[HSE] c-In2O3, pair made of aluminum on the indium site and gallium on the indium site, charge +1, spin 1/2, on the In site with 6 O at a mean 2.18 Å and the In site with 6 O at a mean 2.19 Å, about C1 symmetry, nucleus: In with 6 O at 2.12 to 2.35 Å, 2.35 Å from the atom with the most spin: e²Qq/h of ¹¹⁵In = 187 MHz, quadrupolar asymmetry parameter η_Q = 0.63, Voronoi atomic spin population ρ = -0.005 electrons, N_s↑ − N_s↓ in the atom's PAW sphere = -0.002 electrons, p-projected spin magnetization within the atom's PAW sphere = -0.004 electrons, d-projected spin magnetization within the atom's PAW sphere = -0.001 electrons